Calculated properties

We ran CCSD(T)//ωB97X-D3(BJ) on the gas-phase dissociation Mo(NMe2) → Mo + NMe2 (remark: not checked against measurements) and found that its bond dissociation energy at 0 K is 2.24 eV.
When the gas-phase dissociation SnH2(NCMe) → SnH(NCMe) + H (NCMe: acetonitrile) is calculated with CCSD(T)//ωB97X-D3(BJ) (remark: not checked against measurements), the bond dissociation energy at 0 K is 2.71 eV.